Na5OsO6 in C2/m
functional: r2SCAN meta-GGA
single-axis rms displacement u_rms (Na, 0 K): 0.064 Å
single-axis rms displacement u_rms (Os, 0 K): 0.028 Å
single-axis rms displacement u_rms (O, 0 K): 0.056 Å

PtSe in P42/mmc
functional: r²SCAN + spin-orbit coupling
remark: The undoped crystal's own electrons and holes change the coefficient by 10 μV/K or more up to 10¹⁸ per cm³ at 300 K, up to 10¹⁹ at 600 K and up to 10²⁰ at 900 K, and the second set's often at heavier doping and lower temperature too. Those values hang on the gap, and on giving electrons and holes the same relaxation time. r2SCAN usually makes a gap too narrow. HSE06 gives these bands a gap of 1.07 eV
relaxation-time-normalized electrical conductivity of the undoped crystal at 300 K: 0.014 ×10¹⁸ per Ω m s
relaxation-time-normalized electrical conductivity of the undoped crystal at 600 K: 0.63 ×10¹⁸ per Ω m s
relaxation-time-normalized electrical conductivity of the undoped crystal at 900 K: 2.8 ×10¹⁸ per Ω m s

Ca2Ga2Se2S3 in P-3m1, at 600 K
functional: r²SCAN+rVV10
median heat-carrier MFP: 25 nm
median group velocity vg of the heat carriers: 2.4 km/s
median relaxation time of heat-carrying phonons: 9.4 ps

podlesnoite (BaCa2(CO3)2F2), negative charge carriers (e⁻)
functional: r²SCAN + spin-orbit coupling
absolute Seebeck coefficient S(T = 900 K) at doping level N = 1e+18 cm⁻³: -725 uV/K
absolute Seebeck coefficient S(T = 900 K) at doping level N = 1e+19 cm⁻³: -527 uV/K
absolute Seebeck coefficient S(T = 900 K) at doping level N = 1e+20 cm⁻³: -329 uV/K
absolute Seebeck coefficient S(T = 900 K) at doping level N = 1e+21 cm⁻³: -138 uV/K

alpha-Tb2S3, calculated at 600 K
functional: r2SCAN meta-GGA
median vg (heat carriers, lowest-κ direction): 1.8 km/s
median lifetime of phonons carrying heat along the worst-conducting direction: 5.9 ps

NaLuP2S6 in P-1
functional: r2SCAN meta-GGA
root-mean-square displacement of sodium atoms along a at 298 K: 0.177 Å
√⟨u_b²⟩ of Na at 298 K: 0.179 Å
rms displacement of Na along c at 298 K: 0.238 Å
root-mean-square displacement of lutetium atoms along a at 298 K: 0.126 Å
√⟨u_b²⟩ of Lu at 298 K: 0.108 Å
rms displacement of Lu along c at 298 K: 0.144 Å

CdInAsS in R3m, calculated at 600 K
functional: r²SCAN+rVV10
lattice thermal conductivity κL: 4.8 W/(m·K)
lattice contribution to thermal conductivity in the isotopically pure limit: 4.9 W/(m·K)
polycrystalline lattice thermal conductivity (100 nm grain size): 2.8 W/(m·K)
phonon thermal diffusivity: 3.2 mm²/s
CV: 1.53 MJ/(m³ K)
heat-capacity-weighted anharmonic linewidth (% of frequency): 2.8

ordered In0.5Al0.5S in C2/c, free holes
functional: r²SCAN + spin-orbit coupling
remark: The undoped crystal's own electrons and holes change the coefficient by 10 μV/K or more up to 10¹⁸ per cm³ at 600 K and up to 10¹⁹ at 900 K, and the second set's often at heavier doping and lower temperature too. Those values hang on the gap, and on giving electrons and holes the same relaxation time. r2SCAN usually makes a gap too narrow. HSE06 gives these bands a gap of 0.92 eV
absolute Seebeck coefficient S(T = 900 K) at doping level N = 1e+18 cm⁻³: 64 uV/K
absolute Seebeck coefficient S(T = 900 K) at doping level N = 1e+19 cm⁻³: 473 uV/K
absolute Seebeck coefficient S(T = 900 K) at doping level N = 1e+20 cm⁻³: 314 uV/K
absolute Seebeck coefficient S(T = 900 K) at doping level N = 1e+21 cm⁻³: 125 uV/K

CsBe4(BO3)3 in Pnma, calculated at 300 K
functional: r2SCAN meta-GGA
lattice thermal conductivity κL: 4.0 W/(m·K)
lattice contribution to thermal conductivity in the isotopically pure limit: 4.2 W/(m·K)
polycrystalline lattice thermal conductivity (100 nm grain size): 3.1 W/(m·K)
phonon thermal diffusivity: 1.9 mm²/s
CV: 2.11 MJ/(m³ K)
heat-capacity-weighted anharmonic linewidth (% of frequency): 1.0

Hg2SnSiP4 in I-4
functional: r²SCAN + spin-orbit coupling
remark: The undoped crystal's own electrons and holes change the coefficient by 10 μV/K or more up to 10¹⁸ per cm³ at 900 K, and the second set's often at heavier doping and lower temperature too. Those values hang on the gap, and on giving electrons and holes the same relaxation time. r2SCAN usually makes a gap too narrow. HSE06 gives these bands a gap of 1.17 eV
intrinsic S at T = 600 K (DOS scattering model): -613 uV/K
intrinsic S at T = 900 K (DOS scattering model): -387 uV/K

LaCu7O12 in Im-3
functional: r2SCAN meta-GGA
nearest-neighbour Cu–O distance: 1.85 Å
nearest-neighbour La–O distance: 2.61 Å

GaV3O8 in Cm
functional: PBEsol+U
remark: has imaginary modes; without LO-TO splitting
highest optical phonon frequency at Γ: 932 cm⁻¹

S4I2O15 in P1, free holes
functional: HSE06 + spin-orbit coupling
remark: The holes are so heavy that they may hop rather than move in bands, which the calculation assumes
absolute Seebeck coefficient S(T = 300 K) at doping level N = 1e+18 cm⁻³: 646 uV/K
absolute Seebeck coefficient S(T = 300 K) at doping level N = 1e+19 cm⁻³: 448 uV/K
absolute Seebeck coefficient S(T = 300 K) at doping level N = 1e+20 cm⁻³: 254 uV/K
absolute Seebeck coefficient S(T = 300 K) at doping level N = 1e+21 cm⁻³: 81 uV/K

KBPO4F in Cc
functional: r2SCAN meta-GGA
static relative permittivity: 5.2

blossite (Cu2V2O7)
functional: HSE06 hybrid DFT
clamped-ion dielectric permittivity ε(∞): 4.29
refractive index: 2.07
birefringence Δn: 0.130
electronic zero-frequency reflectivity R(0): 0.122
clamped-ion polarisability: 17.5 Å³ per formula unit
expt.: Cu2V2O7 (β, C2/c): refractive index 2.055 (at 589 nm)

HfTi2N4 in Cmcm, negative charge carriers (e⁻)
functional: r²SCAN + spin-orbit coupling
remark: The undoped crystal's own electrons and holes change the coefficient by 10 μV/K or more up to 10²⁰ per cm³ at 300 K, up to 10²⁰ at 600 K and up to 10²¹ at 900 K, and the second set's often at heavier doping and lower temperature too. Those values, of which some even have their sign reversed, hang on the overlap, and on giving electrons and holes the same relaxation time. r2SCAN can close a real gap. HSE06 gives these bands no gap
absolute Seebeck coefficient S(T = 300 K) at doping level N = 1e+18 cm⁻³: 2 uV/K
absolute Seebeck coefficient S(T = 300 K) at doping level N = 1e+19 cm⁻³: 2 uV/K
absolute Seebeck coefficient S(T = 300 K) at doping level N = 1e+20 cm⁻³: 1 uV/K
absolute Seebeck coefficient S(T = 300 K) at doping level N = 1e+21 cm⁻³: -19 uV/K